rev-vdW-DF2 run on silver metaborate (AgBO2) [C2/c, #15] finished: electron band mass = 0.70 m_0
mBJ run on CdInPSe [R3m, #160] finished: electron band mass = 0.13 m_0
HISS run on VWO5 [P4/n] (remark: doubtful) finished: electron band mass = 1.12 m_0
AM05 run on Ge2AlTaO6 [R-3m] finished: electron band mass = 0.51 m_0
DFT (r2SCAN) run on Ga4SnAs2Se [I-42m] finished: electron band mass = 0.04 m_0
DFT (r2SCAN) run on ordered Na2AgBr1.5Cl1.5 [Amm2, #38] finished: electron band mass = 0.35 m_0
rVV10 run on NbV3O10 [Pm, #6] finished: electron band mass = 2.63 m_0
DFT (r2SCAN) run on ordered Mg0.5Cd0.25Zn0.25Te [P-4m2, #115] finished: electron band mass = 0.16 m_0
DFT-PBEsol run on MgZnTh2N4 [Pmm2] finished: electron band mass = 0.27 m_0
DFT (r2SCAN) run on K3In2GaO6 [C2/m, #12] finished: electron band mass = 0.32 m_0
mBJ run on Mg3HgO4 [Pmmm] finished: electron band mass = 0.35 m_0
DFT (r2SCAN) run on Ca4Sc2Ga4O13 [I-42m, #121] finished: electron band mass = 0.47 m_0
DFT (r2SCAN) run on Fr2NaGaCl5F [I4mm, #107] finished: electron band mass = 0.48 m_0
r2SCAN+rVV10 run on Cu2MgSiSe2Te2 [C2, #5] finished: electron band mass = 0.16 m_0
hybrid DFT (HSE06) run on SrScInSnO6 [R3, #146] finished: electron band mass = 0.35 m_0
DFT-PBEsol run on CsRbNiO2 [Cmcm, #63] finished: electron band mass = 4.43 m_0